First-principles data

compound & space group & case & method & result \\
\hline
rhombohedral GeIr4Te7 & R3, rhombohedral & (10-11) facet, slab: large & learned potential, on a structure that it relaxed and DFT didn't & adsorption energy of H by a learned potential, on a structure that it relaxed and DFT didn't -0.89 eV; adsorption energy of O by a learned potential, on a structure that it relaxed and DFT didn't 1.41 eV; adsorption energy of H less that of O by a learned potential, on a structure that it relaxed and DFT didn't -2.30 eV \\
rhombohedral RhPd4HgCd4 & R3m, rhombohedral & (11-20) facet & learned potential, on a structure that it relaxed and DFT didn't & adsorption energy of H by a learned potential, on a structure that it relaxed and DFT didn't -0.41 eV \\
hexagonal TiCd3 & P63/mmc, hexagonal & (0001) facet & learned potential, on a structure that it relaxed and DFT didn't & adsorption energy of H by a learned potential, on a structure that it relaxed and DFT didn't 0.25 eV; adsorption energy of OH by a learned potential, on a structure that it relaxed and DFT didn't -0.24 eV; adsorption energy of H less that of OH by a learned potential, on a structure that it relaxed and DFT didn't 0.49 eV \\
tetragonal RuZn & P4/nmm, tetragonal & (001) facet & learned potential, on a structure that it relaxed and DFT didn't & adsorption energy of H by a learned potential, on a structure that it relaxed and DFT didn't 0.12 eV; adsorption energy of CO by a learned potential, on a structure that it relaxed and DFT didn't -0.23 eV; adsorption energy of H less that of CO by a learned potential, on a structure that it relaxed and DFT didn't 0.35 eV \\
NiZnSi & P4/nmm & (101) surface & learned potential, on a structure that it relaxed and DFT didn't & adsorption energy of H by a learned potential, on a structure that it relaxed and DFT didn't 0.14 eV; adsorption energy of CO by a learned potential, on a structure that it relaxed and DFT didn't -1.11 eV; adsorption energy of H less that of CO by a learned potential, on a structure that it relaxed and DFT didn't 1.25 eV \\
trigonal HgPt4Te3 & P-3m1, trigonal & (0001) facet & learned potential, on a structure that it relaxed and DFT didn't & adsorption energy of H by a learned potential, on a structure that it relaxed and DFT didn't 0.47 eV \\
tetragonal TiMnFe2Ni4Sb4 & P-42m, tetragonal & (101) facet & learned potential, on a structure that it relaxed and DFT didn't & adsorption energy of H by a learned potential, on a structure that it relaxed and DFT didn't -0.59 eV; adsorption energy of NH2 by a learned potential, on a structure that it relaxed and DFT didn't -1.32 eV; adsorption energy of H less that of NH2 by a learned potential, on a structure that it relaxed and DFT didn't 0.72 eV \\
Ga2SiO5 & Pnnm & (110) surface, slab: large & learned potential, on a structure that it relaxed and DFT didn't & adsorption energy of H by a learned potential, on a structure that it relaxed and DFT didn't 1.02 eV \\
orthorhombic Ta2FeNiGe2 & Pmn21, orthorhombic & (112) facet, slab: large & learned potential, on a structure that it relaxed and DFT didn't & adsorption energy of H by a learned potential, on a structure that it relaxed and DFT didn't -1.06 eV; adsorption energy of N by a learned potential, on a structure that it relaxed and DFT didn't -2.33 eV; adsorption energy of H less that of N by a learned potential, on a structure that it relaxed and DFT didn't 1.27 eV \\
orthorhombic CoGe3 & Cmce, orthorhombic & (100) facet, slab: large & learned potential, on a structure that it relaxed and DFT didn't & adsorption energy of H by a learned potential, on a structure that it relaxed and DFT didn't 0.14 eV; adsorption energy of S by a learned potential, on a structure that it relaxed and DFT didn't -0.79 eV; adsorption energy of H less that of S by a learned potential, on a structure that it relaxed and DFT didn't 0.93 eV \\
RhTi2Te4 & C2/m & (101) surface, slab: large & learned potential, on a structure that it relaxed and DFT didn't & adsorption energy of H by a learned potential, on a structure that it relaxed and DFT didn't 0.42 eV; adsorption energy of OH by a learned potential, on a structure that it relaxed and DFT didn't -0.77 eV; adsorption energy of H less that of OH by a learned potential, on a structure that it relaxed and DFT didn't 1.18 eV \\
tetragonal ordered Ta0.5Nb0.5C & P4/nmm, tetragonal & (001) facet, slab: large & learned potential, on a structure that it relaxed and DFT didn't & adsorption energy of H by a learned potential, on a structure that it relaxed and DFT didn't 0.22 eV \\
Cu14Ni2Te15 & Pm & (001) surface, slab: large & learned potential, on a structure that it relaxed and DFT didn't & adsorption energy of H by a learned potential, on a structure that it relaxed and DFT didn't -0.28 eV; adsorption energy of S by a learned potential, on a structure that it relaxed and DFT didn't -1.63 eV; adsorption energy of H less that of S by a learned potential, on a structure that it relaxed and DFT didn't 1.36 eV \\
Ni2TiGe & P63/mmc & (11-20) surface & learned potential, on a structure that it relaxed and DFT didn't & adsorption energy of H by a learned potential, on a structure that it relaxed and DFT didn't -0.87 eV; adsorption energy of OH by a learned potential, on a structure that it relaxed and DFT didn't -1.27 eV; adsorption energy of H less that of OH by a learned potential, on a structure that it relaxed and DFT didn't 0.40 eV \\